Simulation summary

crystal & system & functional & lowest Hirshfeld spin population on one C atom that bears no H & highest Hirshfeld spin population on one C atom that bears no H & least positive Hirshfeld spin population of any fluorine atom & maximum Hirshfeld spin population on a single F atom \\
\hline
gaseous c-C5HF7⁺ & doublet, cation of: 1,3,3,4,4,5,5-heptafluorocyclopentene & ωB97X-D3(BJ) & 0.01 & 0.27 & 0.00 & 0.12 \\